Within PW91, Cd₄TeSe₂S (P4̄2m) is found to have a shear modulus (Hill average) of 14.01 GPa, a Young's modulus (Hill average) of 38.11 GPa, an elastic constant C11 of 56.99 GPa, an elastic constant C12 of 40.17 GPa and an elastic constant C13 of 39.63 GPa. Mn₂FePtZn₄ (Pmmm) was studied in PET-OMat-S (machine-learned potential), where its formation energy equals -0.13 eV per atom.